DFT-PBE gives D023 ZrAl3 (100) [I4/mmm, #139] (6.0 Å film) an average nearest-neighbor distance of 2.842 angstrom, a film thickness (nucleus to nucleus) of 4.223 angstrom and a shortest nearest-neighbor distance of 2.811 angstrom. MACE-MPA-0 (machine-learned potential) predicts that MnFeTi4O8 [F-43m] has a bulk elastic modulus of 151 GPa. PET-OMat-S (machine-learned potential) predicts that AgAl (11-20) [R-3m, #166] (10.2 Å film) has a specific surface energy of 0.84 J/m2. DFT (r2SCAN) predicts that YGa2 (11-20) [P6/mmm, #191] (10.6 Å film) has a work function φ of 4.40 eV. DFT-PBEsol gives GaB3SbP3 [R3m, #160] a maximum phonon frequency at Γ (simulation cell) of 691.0 1/cm and a ΔH_mix relative to GaB3P4 (P-43m) and GaB3Sb4 (P-43m) of 91.20 meV per atom. DFT (LDA) predicts that Ta6CN2 [P312, #149] has a DOS near E_F (about ±0.4 eV) of 0.302 states/eV per atom and a ΔH_mix relative to Ta2N (P-31m) and Ta2C (P-31m) of -28.51 meV per atom. SCAN gives the (11-20) surface of Sn2GeSeTe2 [P3m1] (8.5 Å film) an E_vac − E_CBM of 4.04 eV. PBE+D3(BJ) gives CuO (101) [P42/mmc, #131] (10.1 Å film) (remark: doubtful: it includes the strain energy of another functional's geometry) a specific surface energy of 1.01 J/m2. DFT-PBEsol predicts that the (001) surface of ZrTiO4 [C2/m] (19.4 Å film) has an average nearest-neighbor distance of 1.900 angstrom, a film thickness (nucleus to nucleus) of 19.10 angstrom and a shortest nearest-neighbor distance of 1.620 angstrom. DFT (LDA) gives MoSeTe [P63mc, #186] an elastic stiffness constant C13 of 14.89 GPa, an elastic stiffness constant C33 of 55.15 GPa, an elastic stiffness constant C44 of 20.82 GPa and a Hill-averaged Poisson ratio of 0.209. In the lab, Al2O3 (phase not stated) shows a mean surface energy of 0.905 J/m² (face). rigid-ion Morse (force field) predicts that θ-Al2O3 (001) [C2/m, #12] (21.9 Å film) has a specific surface energy of 2.47 J/m2. DFT (LDA) gives β-NaFeO2-type LiGaS2 (010) (3.9 Å film) (remark: doubtful: it includes the strain energy of another functional's geometry) a specific surface energy of 0.57 J/m2. MS2 predicts that t-HfO2 (100) (5.3 Å film) has an IP of 4.78 eV. PET-OMat-S+D3(BJ) (machine-learned potential) gives a free-standing 2D crystal of Sb2SeTe2 [R-3m, #166] (2 layers) a cleaving energy of 0.39 J/m2. PET-OMat-S (machine-learned potential) predicts that a substitutional Cl impurity at the Se site (Cl(Se)) in PtSeTe [P3m1, #156] (1 in 9) (remark: doubtful: it includes the strain energy of another functional's geometry) has a substitutional energy of -0.01 eV. revPBE gives AlB2-type TiB2 [P6/mmm] a DOS near E_F (about ±0.4 eV) of 0.134 states/eV per atom. hybrid DFT (HSE06) predicts that wurtzite-derived ZnSiN2 (010) (9.5 Å film) has an IP of 6.94 eV. DFT-PBE predicts that the (010) surface of Al6AsP2Sb3 [Cm] (18.6 Å film) (remark: doubtful: it includes the strain energy of another functional's geometry) has a specific surface energy of 0.56 J/m2. PBE+D3(BJ) gives a neutral Se-on-Sn antisite in TaSnSe4 [P-3m1] (24-atom cell) a DOS near E_F (about ±0.4 eV) of 0.316 states/eV per atom. DFT (LDA) gives BaSrCuO2Br (11-20) [R3m, #160] (6.1 Å film) a theoretical bandgap energy of 1.30 eV. DFT-PBEsol predicts that a neutral B vacancy in TiNbB4 [P-3m1] (54-atom cell, from the pure elements) has a defect formation enthalpy ΔH_f of 1.56 eV. DFT (r2SCAN) predicts that HfZr2N3 (110) [I4/mmm, #139] (4.6 Å film) has a work function φ of 2.50 eV. HSE06@PBE gives ordered Ga0.75Al0.25As0.25P0.5Sb0.25 [Pmm2, #25] a theoretical bandgap energy of 1.19 eV. revPBE gives ordered PtS0.75Se0.75Te0.5 [Pm, #6] (remark: doubtful: it includes the strain energy of another functional's geometry) a ΔH_f of -0.25 eV atom⁻¹.